DFT results

## neptunocene (C16H16Np)
r2SCAN+rVV10 results
conduction-band density-of-states effective mass: 20 mₑ
conduction band effective density of states Nc at room temperature: 2.3e+21 cm^-3
energy of the next same-spin conduction band above the lowest conduction band: 0.00 eV
energy of the opposite-spin conduction band minimum above the CBM: 0.60 eV
mh: 4.6 mₑ
density of states effective mass of holes: 2.3 mₑ

## Mn2CoBa3O9 in C2/m, no. 12
r2SCAN+U results
conduction-band density-of-states effective mass: 7.6 mₑ
conduction band effective density of states Nc at room temperature: 5.3e+20 cm^-3
energy of the next same-spin conduction band above the lowest conduction band: 0.60 eV
mh: 3.0 mₑ
density of states effective mass of holes: 4.2 mₑ
effective density of states in the valence band at room temperature: 2.2e+20 cm^-3

## CdBa2O2Br2 in C2/m, no. 12
r2SCAN+rVV10 results
conduction-band density-of-states effective mass: 0.42 mₑ
conduction band effective density of states Nc at room temperature: 6.9e+18 cm^-3
energy difference between the first and second conduction bands: 1.33 eV
mh: 5.1 mₑ
density of states effective mass of holes: 12 mₑ
effective density of states in the valence band at room temperature: 1.1e+21 cm^-3

## LiMgMoF6 in P-31c
r2SCAN+U results
conduction-band density-of-states effective mass: 29 mₑ
conduction band effective density of states Nc at room temperature: 4e+21 cm^-3
energy of the next same-spin conduction band above the lowest conduction band: 0.00 eV
density of states effective mass of holes: 29 mₑ
effective density of states in the valence band at room temperature: 3.9e+21 cm^-3
valence-band separation Ev1 − Ev2 within the VBM spin channel: 0.00 eV

## Am2CaRa3O9 in P-3m1, no. 164
DFT (r2SCAN) results
conduction-band density-of-states effective mass: 12 mₑ
conduction band effective density of states Nc at room temperature: 1.1e+21 cm^-3
energy of the next same-spin conduction band above the lowest conduction band: 0.05 eV
mh: 4.8 mₑ
density of states effective mass of holes: 4.6 mₑ
effective density of states in the valence band at room temperature: 2.5e+20 cm^-3

## C6H8KN5O2 in C2/c
r2SCAN+rVV10 results
conduction-band density-of-states effective mass: 11 mₑ
conduction band effective density of states Nc at room temperature: 9.6e+20 cm^-3
energy difference between the first and second conduction bands: 0.00 eV
mh: 16 mₑ
density of states effective mass of holes: 13 mₑ
effective density of states in the valence band at room temperature: 1.2e+21 cm^-3

## Bi2S3O12 in R-3, no. 148
DFT (r2SCAN) results
conduction-band density-of-states effective mass: 9.1 mₑ
conduction band effective density of states Nc at room temperature: 6.9e+20 cm^-3
energy difference between the first and second conduction bands: 0.00 eV
mh: 12 mₑ
density of states effective mass of holes: 18 mₑ
effective density of states in the valence band at room temperature: 1.9e+21 cm^-3

## Sr3CoTaO7 in Aea2
r2SCAN+U results
conduction-band density-of-states effective mass: 1.3 mₑ
conduction band effective density of states Nc at room temperature: 3.8e+19 cm^-3
energy of the next same-spin conduction band above the lowest conduction band: 0.10 eV
mh: 0.94 mₑ
density of states effective mass of holes: 2.7 mₑ
effective density of states in the valence band at room temperature: 1.1e+20 cm^-3